{"compound": "K₂Te₂Zn", "space_group": "Imm2", "method": "r²SCAN", "mean atomic volume [Å³ per atom]": 36.8}
{"compound": "HfMnRh2", "space_group": "P4/mmm", "method": "r²SCAN", "mean atomic volume [Å³ per atom]": 15.8}
{"compound": "AlGaY", "space_group": "P6̄m2", "method": "r²SCAN", "mean atomic volume [Å³ per atom]": 21.4}
{"compound": "Br₂H₂Si", "space_group": "Fdd2", "method": "r²SCAN+rVV10", "mean atomic volume [Å³ per atom]": 22.9}